First-principles data

the aqueous cleavage of the Si-O bond of SiF3-OSiH3 (a cluster model of SiO2) by F⁻, 6 further explicit waters, etchant at 1 mol/L, associative path by ωB97M-V/SMD//B3LYP-D4 (remark: this method missed its lab check) → ΔE(INT4, adduct) vs. separated reactants -87.9 kJ/mol, ΔE<sub>elec</sub> of TS5 (Si-O bond rupture) relative to infinitely separated reactants -79.0 kJ/mol, E<sub>el</sub>(product complex) − E<sub>el</sub>(separated reactants) -91.3 kJ/mol